Computed values

SbO₂ (diantimony tetroxide) (space group Fm3̄m, No. 225) was studied in GGA-PBEsol, where its density of states N(E) averaged over approximately EF ± 0.2 eV equals 0.479 states/eV per atom, its average vF equals 3.810 10⁵ m/s and its relative energy E_rel (reference: C2/c structure) equals 361.4 meV/atom.
Cu₂Pt (space group I4/mmm, No. 139) was studied in GGA-PBEsol, where its cell length a equals 2.775 Å, its c lattice constant equals 9.814 Å, its ρ equals 14.16 g cm⁻³ and its mean nearest-neighbour distance equals 2.510 Å.
Ba2YNbO6 (space group Fm-3m) (-0.75% biaxial strain in the (001) plane) was studied in GGA-PBEsol (remark: doubtful), where its electron band mass equals 0.65 m_0.
In₂NAs (space group Pmn2₁, No. 31) (under biaxial strain of +2.4% in the (001) plane) was studied in GGA-PBE, where its cell length a equals 3.961 Å, its b lattice parameter equals 7.225 Å, its c lattice constant equals 6.243 Å, its ρ equals 5.922 g cm⁻³, its mean nearest-neighbour distance equals 2.328 Å and its d_min(In–first shell) equals 2.214 Å.
Within SevenNet-0 (machine-learned potential), Mg2TlGaI8 (space group Cmmm) (remark: doubtful: it relaxed to a cell whose proportions differ from the given one's by over 8%; without LO-TO splitting) is found to have an ω_max(Γ) of 220 cm-1.
Ni₃TeO₆ (nickel orthotellurate) (space group R3, No. 146) (under biaxial strain of -1% in the (0001) plane) was studied in r²SCAN, where its strain along the (0001) plane normal equals 0.906 %.
BaCl2 (space group Pnma) (-0.75% biaxial strain in the (100) plane) was studied in rSCAN, where its calculated band gap equals 5.5 eV.
Within GGA-PBE, AlSc₃O₆ (space group R3, No. 146) (in the Ga₃AlO₆ lattice) is found to have a mean nearest-neighbour distance of 1.902 Å and an average distance from the Sc site to its 6 nearest neighbors of 2.058 Å.
GeC (germanium carbide) (space group F4̄3m, No. 216) (in the SiC lattice) was studied in PET-MAD-S 1.6+D3(BJ) (machine-learned potential), where its compression modulus equals 353 GPa.
Within HSE06, ordered Sc₀.₅In₀.₅N (space group Cm, No. 8) (ε_[100] = -3.6%, uniaxial) is found to have a calculated band gap of 2.0 eV.
B2 IrLu (space group Pm3̄m, No. 221) (under biaxial strain of +1% in the (001) plane, other dimensions fixed) was studied in WC (remark: doubtful), where its density of states N(E) averaged over approximately EF ± 0.2 eV equals 0.232 states/eV per atom and its average vF equals 2.360 10⁵ m/s.
Zr4PtZn (space group C2/m) (+2% uniaxial strain along [100]) was studied in WC, where its density of states N(E) averaged over approximately EF ± 0.2 eV equals 0.696 states/eV per atom.
B2 cobalt aluminide (space group Pm3̄m, No. 221) was studied in vdW-DF-cx, where its density of states N(E) averaged over approximately EF ± 0.2 eV equals 0.439 states/eV per atom and its maximum atom-resolved spin moment equals 0.000 μ_B.
Within r²SCAN, CoSi (cobalt monosilicide) (space group F4̄3m, No. 216) is found to have a density of states N(E) averaged over approximately EF ± 0.2 eV of 0.460 states/eV per atom and a relative energy E_rel (reference: P213 structure) of 1032 meV/atom.
Within GGA-PBE, CuAgAsS₃ (space group Cc, No. 9) is found to have a cell volume per atom of 21 A^3/atom.
A two-dimensional (2D) nanosheet of CdGeI₆ (ε_biax = -0.8% in plane) was studied in GGA-PBE, where its energy relative to the unstrained structure equals 0.837 meV/atom and its mean in-plane stress (σxx + σyy)/2 (negative in compression) equals -0.147 N/m.
Within r²SCAN+rVV10, VNb₃C₃Si (space group P3m1, No. 156) is found to have a density of states N(E) averaged over approximately EF ± 0.4 eV of 0.472 states/eV per atom.
Within PET-OMat-S (machine-learned potential), Ga₃BP₃Sb (space group P3m1, No. 156) is found to have a formation energy per atom of 0.0 eV/atom.
WMoS3Se (space group P3m1) (-1.2% uniaxial strain along [0001]) was studied in GFN1-xTB (tight binding), where its energy relative to the unstrained structure equals 0.693 meV/atom and its uniaxial stress (tension positive) equals -1.092 GPa.
Within r²SCAN, Ge (germanium) (space group Ia3̄, No. 206) is found to have a density of states N(E) averaged over approximately EF ± 0.2 eV of 0.126 states/eV per atom and an energy relative to the diamond cubic phase of 165.7 meV/atom.
Within MACE-MPA-0 (machine-learned potential), Zn₂PbMgTe₄ (space group P4̄m2, No. 115) is found to have a formation energy per atom of -0.5 eV/atom.
Within GGA-PBE, BAl2NP2 (space group P3m1) is found to have a lowest q = 0 optical phonon frequency ν_opt (minus sign if imaginary) of 97.41 cm-1.
Within GGA-PBE, Mo2S3Te (space group Ima2) is found to have a ρ of 5.685 g cm⁻³, a mean nearest-neighbour distance of 2.423 Å, a cell length a of 6.553 Å, a b lattice parameter of 10.18 Å, a c lattice constant of 7.279 Å and an average distance from the Mo site to its 6 nearest neighbors of 2.536 Å.
Within GGA-PBE, PdPt2Ni (space group Pmmm) (-3.6% uniaxial strain along [010]) is found to have a density of states N(E) averaged over approximately EF ± 0.2 eV of 1.536 states/eV per atom, an average vF of 2.713 10⁵ m/s, a spin polarization around the Fermi energy of -30.07 %, a maximum atom-resolved spin moment of 0.826 μ_B, an energy relative to the unstrained structure of 6.438 meV/atom and a uniaxial stress (tension positive) of -3.513 GPa.
K₂SeBr₆ (potassium hexabromoselenate) (space group Fm3̄m, No. 225) (uniaxially strained by +1% along [110], zero transverse strain) was studied in GGA-PBE (remark: doubtful), where its directionally averaged hole effective mass (harmonic mean) equals 1.189 m_0.
Within PBE+D4, rock salt strontium oxide is found to have a relative energy E_rel (reference: P63/mmc structure) of -90.81 meV/atom.
Li₂O (lithium oxide) (space group Pn3̄m, No. 224) was studied in WC, where its electron band mass equals 0.53 m_0.
cuprostibite (dicopper antimonide) (under biaxial strain of +1.5% in the (001) plane) was studied in PET-OMAD-S (machine-learned potential), where its energy relative to the unstrained structure equals 2.510 meV/atom and its ⟨σ∥⟩ (tension positive) equals 1.627 GPa.
Within PET-OMAD-S (machine-learned potential), Ge11Si (space group Cm) (-0.5% biaxial strain in the (010) plane) is found to have a cell volume per atom of 22 A^3/atom.
Cd₃AsSb (space group Cmme, No. 67) was studied in PET-MAD-S 1.6 (machine-learned potential) (remark: without LO-TO splitting), where its ω_max(Γ) equals 179 cm-1.
Within r²SCANh, InZnScO₄ (space group R3m, No. 160) is found to have a calculated band gap of 3.2 eV.
Within r²SCAN, Sc3Y2GaN6 (space group R3) (remark: without LO-TO splitting) is found to have an ω_max(Γ) of 655 cm-1.